Computed values

[DFT-LDA] ordered Sn3Si6.5Ge10.5Al in Cm, pair in the close arrangement (remark: doubtful: it includes the strain energy of another functional's geometry): binding energy E_b of the defect pair (negative for attraction) = 0.335 eV
[DFT (PBE)] Al6C2N13Sc9 in Cm, pair in the close arrangement (remark: doubtful: it includes the strain energy of another functional's geometry): binding energy E_b of the defect pair (negative for attraction) = -0.473 eV
[rVV10] Al8GeP7 in Cm, close pair (remark: doubtful: it includes the strain energy of another functional's geometry): binding energy E_b of the defect pair (negative for attraction) = -0.644 eV
[PET-OMAD-S (machine-learned potential)] cadmium palladium silicide (CdPd7Si4) in P1, pair in the close arrangement (remark: doubtful: the cells may differ in a second way, such as a distortion that only some of them made, so their differences needn't come from the stated change): binding energy E_b of the defect pair (negative for attraction) = -0.809 eV
[DFT (r2SCAN)] Li8I7Br in Fmmm, close pair (remark: doubtful: it includes the strain energy of another functional's geometry): binding energy E_b of the defect pair (negative for attraction) = -0.019 eV
[MACE-MPA-0 (machine-learned potential)] Al2B12CN13 in P1, two solute atoms far from each other (remark: doubtful: it includes the strain energy of another functional's geometry): binding energy E_b of the defect pair (negative for attraction) = -0.340 eV
[r²SCAN+D3(BJ)] Al7S2Se6Sn in Cm, pair in the middle configuration (remark: doubtful): binding energy E_b of the defect pair (negative for attraction) = -0.287 eV
[MACE-MPA-0+D3(BJ) (machine-learned potential)] gallium iron selenide (Ga7FeSe8) in Cm, two solute atoms far from each other: binding energy E_b of the defect pair (negative for attraction) = -0.119 eV
[PET-MAD-S 1.6 (machine-learned potential)] C8NSi9 in R3m, two solute atoms far from each other: binding energy E_b of the defect pair (negative for attraction) = 0.737 eV
[DFT (PBE)] BC15, 2D slab, two solute atoms far from each other (remark: doubtful: it includes the strain energy of another functional's geometry): binding energy E_b of the defect pair (negative for attraction) = -0.124 eV
[DFT-LDA] BC7Li8 in P-1, pair in the middle configuration (remark: doubtful: it includes the strain energy of another functional's geometry): binding energy E_b of the defect pair (negative for attraction) = -4.103 eV
[DFT (PBEsol)] Si6ON7 in Pm, middle pair: binding energy E_b of the defect pair (negative for attraction) = -1.504 eV
[DFT (r2SCAN)] Si4O7N in P1, middle pair (remark: doubtful: it includes the strain energy of another functional's geometry): binding energy E_b of the defect pair (negative for attraction) = -0.026 eV
[r²SCAN+D3(BJ)-ATM] Ca8Cl15S in Cm, pair in the middle configuration (remark: doubtful: the cells may differ in a second way, such as a distortion that only some of them made, so their differences needn't come from the stated change): binding energy E_b of the defect pair (negative for attraction) = -3.717 eV
[PW91] CN7Si6 in P1, pair in the close arrangement (remark: doubtful: it includes the strain energy of another functional's geometry): binding energy E_b of the defect pair (negative for attraction) = -0.253 eV
[DFT (PBEsol)] sodium cadmium antimonide (Na8CdSb3) in Cm, pair in the close arrangement (remark: doubtful): binding energy E_b of the defect pair (negative for attraction) = -0.273 eV
[DFT (PBE)] Li-Pt-Zn-Ga compound Li4Pt4ZnGa7 in Amm2, pair in the middle configuration (remark: doubtful: it includes the strain energy of another functional's geometry): binding energy E_b of the defect pair (negative for attraction) = 0.032 eV
[DFT (r2SCAN)] As7Ga7InSe in P1, pair in the close arrangement (remark: doubtful: it includes the strain energy of another functional's geometry): binding energy E_b of the defect pair (negative for attraction) = 0.084 eV
[PW91] PSi7 in R-3m, pair in the close arrangement (remark: doubtful): binding energy E_b of the defect pair (negative for attraction) = 0.078 eV
[MACE-MPA-0+D3(BJ) (machine-learned potential)] ordered In0.125Ga0.875Sb in P-4m2, two solute atoms far from each other: binding energy E_b of the defect pair (negative for attraction) = 0.006 eV
[DFT (PBEsol)] Ge9PSi11 in P1, two solute atoms far from each other (remark: doubtful): binding energy E_b of the defect pair (negative for attraction) = -0.093 eV
[DFT (PBE)] ordered BSi6.5Sn7.5 in P1, two solute atoms far from each other (remark: doubtful): binding energy E_b of the defect pair (negative for attraction) = -0.008 eV
[DFT (PBE)] Al6InGeP6As2 in P1, far pair: binding energy E_b of the defect pair (negative for attraction) = -0.082 eV
[MACE-MPA-0+D3(BJ) (machine-learned potential)] Sn2Pt2SbS7 in Pm, middle pair: binding energy E_b of the defect pair (negative for attraction) = 0.079 eV
[DFT (PBEsol)] cadmium silver mercury telluride (Cd3Ag2Hg10Te15) in P1, two solute atoms far from each other (remark: doubtful): binding energy E_b of the defect pair (negative for attraction) = 0.070 eV
[DFT (PBEsol)] AlGe10Si in P1, pair in the middle configuration (remark: doubtful): binding energy E_b of the defect pair (negative for attraction) = 0.074 eV
[r²SCAN+SOC] Nb-W-Al-Zn compound Nb2W2Al11Zn in Cm, two solute atoms far from each other (remark: doubtful: it includes the strain energy of another functional's geometry): binding energy E_b of the defect pair (negative for attraction) = 0.199 eV
[PET-OMAD-S (machine-learned potential)] Pd-Au-Al compound Pd5AuAl9 in P31m, pair in the middle configuration: binding energy E_b of the defect pair (negative for attraction) = 0.064 eV
[DFT-LDA] Sn3Si15Ge16Sb2 in R3m, far pair (remark: doubtful: it includes the strain energy of another functional's geometry): binding energy E_b of the defect pair (negative for attraction) = -0.209 eV
[DFT (PBEsol)] As4CdIn6Sb3 in P1, two solute atoms far from each other (remark: doubtful: it includes the strain energy of another functional's geometry): binding energy E_b of the defect pair (negative for attraction) = 0.072 eV
[DFT (PBEsol)] GaN8Si5 in Pm, pair in the close arrangement (remark: doubtful: it includes the strain energy of another functional's geometry): binding energy E_b of the defect pair (negative for attraction) = 0.530 eV
[PBE+D3(BJ)] BrMo2S7Zr2 in Cm, two solute atoms far from each other: binding energy E_b of the defect pair (negative for attraction) = 1.178 eV